Computed values

monoclinic Y2PtGa2 in C2/m, (010)-oriented surface, t_film = 8.5 Å
functional: r²SCAN+D3(BJ)
remark: doubtful: the cells may differ in a second way, such as a distortion that only some of them made, so their differences needn't come from the stated change
WF: 3.81 eV

tetragonal Ba4CaAg in P4/mmm, (110)-oriented surface, t_film = 5.8 Å
functional: r²SCAN+SOC
WF: 2.28 eV

KPtF6, (11-20) film, about 7 Å thick, with H for the outermost F
functional: AM05
WF: 6.97 eV

Y8Ti in I4/mmm, (100) surface, 10.4 Å film
functional: DFT (PBEsol)
WF: 3.02 eV

MgSc2Ni in P4/mmm, (110) surface, 6.8 Å film
functional: DFT-LDA
WF: 3.52 eV

NiFe, film, in (110) orientation,, roughly 9 Å in thickness, corresponding to a {100} face of the cubic parent
functional: vdW-DF-cx
WF: 4.43 eV

tetragonal Pd3Te in I-4, (110)-oriented surface, t_film = 14.4 Å
functional: r²SCAN-L
WF: 4.50 eV

rhombohedral Pt3Ag2 in R-3m, (10-11)-oriented surface, t_film = 7.2 Å
functional: HSE06 hybrid DFT
WF: 5.06 eV